DFT results

Within PBEsol, Al₃Cd₅ (Amm2, #38) is found to have a longest distance from Cd to its first shell of neighbours of 3.137 Å.
Within PBE, Cd8S4Se3Te (Pm) (+1% uniaxial strain along [001]) is found to have a longest distance from Cd to its first shell of neighbours of 2.840 Å and a mean transverse strain of -0.305 %.
CdHg₂Te₃ (Imm2, #44) ((001) biaxial strain, ε = +1.2%) was studied in PBEsol, where its longest distance from Cd to its first shell of neighbours equals 2.822 Å and its strain normal to the (001) plane equals -1.695 %.
Cd₄MgTe₅ (Imm2, #44) ((010) biaxial strain, ε = +1.2%) was studied in PBE, where its longest distance from Cd to its first shell of neighbours equals 2.886 Å and its strain normal to the (010) plane equals -1.015 %.
Cd₂Pb₈S₅Te₅ (Cm, #8) (-1% [100] uniaxial strain) was studied in PBE, where its longest distance from Cd to its first shell of neighbours equals 2.931 Å and its mean transverse strain equals 0.144 %.